Calculated properties

r²SCAN with the gap of HSE06, with independent particles predicts that BaTe3O7 (P21/c) has a largest principal refractive index in the long-wavelength limit of 2.06 and an oscillator energy in the single-oscillator model of refractive index dispersion of 8.0 eV.

r²SCAN gives an orthorhombic Cu4Ca3Si4(121) slab (Immm, no. 71) a surface energy γ of 1.06 J m-2.

r²SCANh predicts that monoclinic Tl2MoO4 (thallium(I) molybdate) (C2, no. 5) has an ε_s of 19.7.

r²SCAN predicts that the (131) surface of Hf6C5 (C2/m) has a work function Φ of 3.54 eV.

r²SCAN predicts that the (10-11) surface of alpha-quartz BeF2 (P3121) has an E_vac − E_VBM of 9.35 eV.

r²SCAN+rVV10 predicts that monoclinic SbTeI (antimony telluroiodide) (C2/m, no. 12) has a net magnetic moment μ of 0.00 Bohr magnetons per atom.

r²SCAN predicts that orthorhombic FeCaOSe (Pnma, no. 62) has an incompressibility of 65 GPa.

r²SCAN gives the (010) surface of Ba4BiInO8 (Cmmm) an E_vac − E_VBM of 3.71 eV.